Computed values

Formula; Space group; Method; Result
tetragonal BeZnSn2As4; I-4, no. 82; DFT-r2SCAN; "mean on-site force constant Φ_ii of Be 109 N/m; mean on-site force constant Φ_ii of Zn 106 N/m; mean on-site force constant Φ_ii of Sn 170 N/m; mean on-site force constant Φ_ii of As 158 N/m"
trigonal Hf2SeS3; P-3m1, no. 164; r2SCAN+rVV10; "mean on-site force constant Φ_ii of Hf 182 N/m; mean on-site force constant Φ_ii of Se 132 N/m; mean on-site force constant Φ_ii of S 137 N/m"
Ba4La2RuSbO12; C2/m; DFT-r2SCAN; "mean on-site force constant Φ_ii of Ba 80 N/m; mean on-site force constant Φ_ii of La 228 N/m; mean on-site force constant Φ_ii of Ru 523 N/m; mean on-site force constant Φ_ii of Sb 566 N/m; mean on-site force constant Φ_ii of O 153 N/m"
tetragonal ScCu2; I4/mmm, no. 139; DFT-r2SCAN; "mean on-site force constant Φ_ii of Sc 141 N/m; mean on-site force constant Φ_ii of Cu 73 N/m"
hexagonal Mo5Ge3C; P63/mcm, no. 193; DFT-r2SCAN; "mean on-site force constant Φ_ii of Mo 206 N/m; mean on-site force constant Φ_ii of Ge 191 N/m; mean on-site force constant Φ_ii of C 217 N/m"
monoclinic Y4C7; P21/c, no. 14; DFT-r2SCAN; "mean on-site force constant Φ_ii of Y 162 N/m; mean on-site force constant Φ_ii of C 411 N/m"
SrSe2O5; P-1; DFT-r2SCAN; "mean on-site force constant Φ_ii of Sr 105 N/m; mean on-site force constant Φ_ii of Se 539 N/m; mean on-site force constant Φ_ii of O 224 N/m"
tetragonal Sr5Sn3; I4/mcm, no. 140; DFT-r2SCAN; "mean on-site force constant Φ_ii of Sr 48 N/m; mean on-site force constant Φ_ii of Sn 63 N/m"
trigonal EuZn2As2; P-3m1, no. 164; DFT-r2SCAN; "mean on-site force constant Φ_ii of Eu 78 N/m; mean on-site force constant Φ_ii of Zn 71 N/m; mean on-site force constant Φ_ii of As 122 N/m"
InGa3N4; P-43m; DFT-r2SCAN; "mean on-site force constant Φ_ii of In 294 N/m; mean on-site force constant Φ_ii of Ga 273 N/m; mean on-site force constant Φ_ii of N 281 N/m"
orthorhombic PbDyCuSe3; Pnma, no. 62; DFT-r2SCAN; "mean on-site force constant Φ_ii of Pb 32 N/m; mean on-site force constant Φ_ii of Dy 111 N/m; mean on-site force constant Φ_ii of Cu 55 N/m; mean on-site force constant Φ_ii of Se 91 N/m"
rhombohedral Y2(SO4)3 (yttrium sulfate); R-3c, no. 167; DFT-r2SCAN; "mean on-site force constant Φ_ii of Y 252 N/m; mean on-site force constant Φ_ii of S 1279 N/m; mean on-site force constant Φ_ii of O 375 N/m"